Calculations on an O atom (bonded to 3 In and 1 Zn; 2.96 Å from the defect) at an O vacancy (charge 0; the missing O was bonded to 3 In and 2 Zn; nearest metals In at 1.5 Å, In at 2.3 Å, In at 2.4 Å, Zn at 2.4 Å and Zn at 2.5 Å) in amorphous In-Ga-Zn-O (In:Ga:Zn = 4:1:1) with r²SCAN (remark: not checked against measurements; a learned potential made the glass; with the core hole its sign may differ) yield an O 1s XPS binding energy shift (initial-state approximation) referenced to the mean of all O sites in the defect-free film of 0.46 eV and an initial-state ΔBE(O 1s) vs. the same atom without the defect of 0.08 eV. Calculations on hexagonal Co (cobalt) (P6_3/mmc) (relaxed (0001)[1-100] shear, constant hydrostatic P = 4 GPa, stress and strain measured from the pressurized state) with GGA-PBEsol yield a shear-induced dilatation at 1.4% shear strain of 0.0 %, a shear-induced dilatation at 3.5% shear strain of 0.1 %, a shear-induced dilatation at 7% shear strain of 0.2 %, a shear-induced dilatation at 8.8% shear strain of 0.4 %, a shear-induced dilatation at 9.5% shear strain of 0.4 % and a shear-induced dilatation at 10.5% shear strain of 0.5 %. With r2SCAN with HSE06 band edges, we obtain for Co substituting for Zr (Co_Zr) in t-zirconia (at the chemical-potential limit giving the lowest formation energy, Δμ(Co) = -1.77 eV, Δμ(Zr) = -8.96 eV (elemental references)) (remark: not checked against measurements) an E_f(q = -1, E_F = E_VBM) of 4.12 eV, an E_f(q = -2, E_F = E_VBM) of 6.62 eV, an E_f(q = -3, E_F = E_VBM) of 12.32 eV and a midgap formation energy of 0.91 eV. With r²SCAN, we obtain for interstitially incorporated Ge in amorphous WSi2 (optimized from starting points in the largest free-volume pockets, avg. over sites) (remark: this method missed its lab check; a learned potential made the glass; other atoms move most in some hops; single hops understate the barrier to diffusion) a migration barrier of the lowest-energy single hop, relative to its starting site of 0.85 eV and a solution energy at the easiest hop's saddle against bulk Ge of 2.05 eV. With r²SCAN, we obtain for the bcc Mo Σ19 (116)[1-10] symmetric tilt grain boundary containing Bi (solute coverage of one atom per 0.61 nm²) (remark: only its sign was checked against measurements) a ΔW_sep per solute atom (Rice-Wang), solute at the most stable site of either fracture surface, negative for embrittlement of -2.70 eV and a change in ideal work of separation per area, solute in its most stable free-surface site on either side of -0.71 J m-2. With LAK on r2SCAN geometries, we obtain for an O atom (bonded to 2 In and 1 Ga; 2.75 Å from the defect) at interstitial H (charge -1; as H on metal; nearest metals In at 1.8 Å, Zn at 1.9 Å, Ga at 2.3 Å, In at 2.6 Å and In at 3.5 Å) in amorphous In-Ga-Zn-O (In:Ga:Zn = 2:3:1) (remark: such values missed their lab check; a learned potential made the glass; usually not the lowest form at this charge; includes a lasting rearrangement of the glass) a C_Q(¹⁷O) of 3.67 MHz. Calculations on the band of the bend of OH bonded to Hf and Si (one mode per cell) at the reacting site before the step O-HfBr3* + H2S → O-HfBr2(SH)* + HBr (earlier: HfBr4 binds at O-H and loses Br as HBr) on OH-terminated α-cristobalite SiO2(101) with 4.9 single Si-OH groups per nm² (simulation cell of 1.6 nm²) with HSE06-D3(BJ) (remark: such values missed their lab check in r2SCAN+rVV10) yield a wave number (harmonic) of 1131 cm-1. Calculations on a Cl atom (bonded to 2 La of the surface) of reacted SiH2Cl2 (split into ClH2Si (on La and O) and Cl (on La)) on La2O3(0001) (hexagonal phase, clean surface) (adsorbed at a surface density of 0.83 × 10¹⁴ per cm²) with r2SCAN+rVV10 (remark: other products may be lower) yield a shortest adsorbate–surface Cl–La distance of 2.98 angstrom, a longest adsorbate–surface Cl–La bond of 3.02 angstrom and a vertical position with respect to the top non-H surface atom prior to adsorption of 1.7 angstrom.